First-principles data

PET-MAD-S 1.6 (machine-learned potential) gives InRu3Ta2 (space group P4/mmm) a K0 of 172 GPa.

PET-OMAD-S (machine-learned potential) gives Ga3BP4 (space group Cm) a K0 of 93 GPa.

PET-MAD-S 1.6 (machine-learned potential) predicts that AlWNbTi (space group P4mm) has a K0 of 147 GPa.

PBEsol predicts that FeVNb2Ti2 (space group C2/m) has a K0 of 171 GPa.